First-principles data

When the solute Cd on the (100) surface of Ni in Fm-3m (unreconstructed, with the step along [011], on the vicinal (9 -1 1) surface with terraces 11.0 Å wide, one Cd per 7.3 Å of step, with Cd in place of a step-edge Ni atom) is calculated with PBEsol (remark: converged only to about 0.04 eV), the work function minus that of the bare surface is -0.26 eV.
We ran PBEsol on atomic hydrogen adsorbed on the (0001) surface of hexagonal Ru in P6₃/mmc, no. 194 (hydrogen bonded to 3 terrace ruthenium atoms in an fcc hollow in the middle of the terrace, one adsorbate per 8.1 Å of step, for the close-packed B step with a triangular microfacet on unreconstructed vicinal (011̄9), terraces of mean width 10.5 Å separated by alternating A and B steps) (remark: converged only to about 0.04 eV) and found that its work function minus that of the bare surface is -0.04 eV.
When a foreign Ru atom on the (110) crystal face of cubic Mo in Im3̄m, no. 229 (surface: vicinal (5 4 1̄), unreconstructed, step direction: [11̄1], terrace width: 11.5 Å, coverage: 1 Ru per 8.1 Å of step, site: step-attached adatom) is calculated with PBEsol (remark: converged only to about 0.04 eV), the work function minus that of the bare surface is -0.01 eV.
We ran PBEsol on a foreign Si atom on the (100) crystal face of cubic Cu in Fm3̄m, no. 225 (surface: vicinal (9 1̄ 1) (no reconstruction), step-edge direction: [011], terrace width: 11.4 Å, coverage: 1 Si per 7.6 Å of step, Si site: terrace adatom) (remark: converged only to about 0.04 eV) and found that its work function minus that of the bare surface is 0.11 eV.